Simulation summary

At the DFT-LDA level, HfTaN$_2$ (P$\bar{6}$m2, No. 187) shows a cell volume per atom of 11 A^3/atom.